## underdense amorphous InGaZnO4 of density 4.75 g/cm³, H atom (of a hydroxyl; nearest O at 0.977 and 1.91 Å; its O has Ga at 1.89 Å (which has 4 O), In at 2.17 Å (5 O)) at interstitial H (charge +1; as a hydroxyl; nearest metals Ga at 2.5 Å, Ga at 2.7 Å, In at 2.8 Å, Ga at 3.3 Å and Ga at 3.9 Å)
LAK on r2SCAN geometries results
remark: such values missed their lab check, which had only other elements; a learned potential made the glass; includes a lasting rearrangement of the glass
²H quadrupole coupling C_Q (eQV_zz/h): 0.258 MHz
quadrupole asymmetry parameter η: 0.05

## gaseous HfCl2(NHMe), name: dichloro(methylamido)hafnium
ωB97M-V//ωB97X-D3(BJ) results
remark: not checked against measurements
adiabatic ionisation energy: 6.91 eV

## Al8Mo3 (C2/m), 0.2 at.% excess Al, cell with β = 101°
PBEsol + transition-state theory with r2SCAN vibrations results
remark: the same calculation in r2SCAN missed its lab check on diffusion in compounds; a lower path may exist
-d ln D/d(1/kBT) at 300 °C, D being the net-transport (not tracer) diffusivity of Al along b: 3.26 eV
log10 D_Al (cm²/s) at 100 °C, ∥ b, net transport, not tracer: -44.3
log10 D_Al (cm²/s) at 300 °C, ∥ b, net transport, not tracer: -28.9
log10 D_Al (cm²/s) at 400 °C, ∥ b, net transport, not tracer: -24.7

## 4H-carborundum, Nb_Si, quasi-cubic Si site, spin moment 0 μB in charge state +1 and 1 μB in charge state 0
r²SCAN results
remark: such energies were too low in their lab check
photon energy of vertical emission on electron capture at charge +1, if radiative: 0.51 eV
vertical photoionisation energy for electron release from charge state 0: 1.17 eV
vertical emission energy for radiative hole capture at charge state 0: 1.44 eV
optical ionization energy (vertical) for hole detrapping from charge +1: 2.10 eV

## zinc monoxide (ZnO), Li_i
DD-RSH-CAM + a hydrogenic model with r2SCAN's band mass results
remark: a lower state may be missing; the host's gap may be too wide; this method missed its lab check
trap level Et − Ev (+1/0): 3.91 eV
trap depth Ec − Et (+1/0): 0.03 eV
observed: ZnO (P63mc): defect level below the conduction band = 0.05 eV (for Li, donor, interstitial)

## C in place of Hf at the 180° domain wall on (010) in polar orthorhombic (Pca21) Hf0.5Zr0.5O2, with the tetragonal pattern reversed and the polar layers in register, which is locally Pbca, cations ordered in planes that alternate along c, charge 0, defect at (0, 0, 0) of the non-polar parent's cell, one defect per 53 Å² of wall
r2SCAN+rVV10 results
remark: not checked against measurements; the two domains differ here, though by symmetry they shouldn't
defect–domain-wall binding energy (positive = attractive): -0.005 eV
unsigned energy difference of the defect between the two domains: 0.355 eV

## S at the symmetric Σ9 (114)[1-10] tilt GB in Mo (bcc), interstitial, 1.19 solute atoms/nm²
r2SCAN + Landauer transport results
remark: this method missed its lab check on pure metals' clean boundaries; may not be converged
excess specific resistance relative to the clean boundary: 0.121 fΩ m²
RA: 1.01 fΩ m²
mean reflection coefficient for electrons: 55.4 %
Landauer–Büttiker conductance per unit area: 0.5480 ×10¹⁵ S/m²

## moly disilicide (MoSi2) (No. 139), Ru_Si
PBEsol + defect scattering theory results
remark: not checked against measurements; only the initial slope, as a whole at.% may add far less
Δρ0,avg/c in the dilute limit: 97.9 μΩ cm per at.%